Computed values

At the r2SCAN+rVV10 level, monoclinic MgZnSi<sub>2</sub>P<sub>4</sub> in Pc shows a bulk modulus K of 86 GPa.

According to r²SCAN, tetragonal Mg<sub>4</sub>HgCd<sub>3</sub>Zn<sub>4</sub>As<sub>8</sub> in I4<sub>1</sub> has a bulk modulus K of 54 GPa.